We ran ωB97X-D3(BJ) on the gas-phase proton-transfer reaction Pt(CH₂CHCH₂)₂ + HI → Pt(CH₂CHCH₂)I + CH₃CHCH₂ and found that its singlet TS entropy with respect to the isolated reactants (step 2 of 2, 298 K, 1 bar) is -124.7 J/(mol K) and its zero-point part of the activation enthalpy with respect to the separated reactants in step 2 of the 2-step singlet mechanism is 5.9 kJ/mol. When the gas-phase ligand-exchange reaction Nb(CH₃)₃F₂ + Al(CH₃)₃ → Nb(CH₃)₄F + Al(CH₃)₂F is calculated with ωB97X-D3(BJ), the singlet TS entropy with respect to the isolated reactants (step 2 of 2, 298 K, 1 bar) is -190.8 J/(mol K) and the zero-point part of the activation enthalpy with respect to the separated reactants in step 2 of the 2-step singlet mechanism is 10.7 kJ/mol. When Mo(CH₂CHCHCH₂)₂ + H₂ → MoH₂(CH₂CHCHCH₂)₂ (gas phase, oxidative addition) is calculated with ωB97X-D3(BJ), the entropy of the transition state of step 2 in the 2-step triplet path relative to the isolated reactants at 298 K and 1 bar is -110.0 J/(mol K) and the ZPE contribution to the activation enthalpy ΔH‡ relative to separated reactants, triplet path, step 2 of 2 is 9.0 kJ/mol. We ran ωB97X-D3(BJ) on the gas-phase ligand exchange Co(EtCp)2 + AlH3 → CoH(EtCp) + AlH2(EtCp) and found that its transition-state entropy at 298 K and 1 bar (relative to the separated reactants, doublet path, step 2 of 2) is -161.0 J/(mol K) and its zero-point contribution to the transition-state enthalpy (relative to the separated reactants, doublet path, step 2 of 2) is 11.6 kJ/mol. When the gas-phase reaction Rh(hfac)(CO) + CH₄ → RhH(hfac)(CH₃)(CO) (hfac: hexafluoroacetylacetonate) is calculated with ωB97X-D3(BJ), the singlet TS entropy with respect to the isolated reactants (step 2 of 2, 298 K, 1 bar) is -138.3 J/(mol K) and the zero-point part of the activation enthalpy with respect to the separated reactants in step 2 of the 2-step singlet mechanism is -0.1 kJ/mol.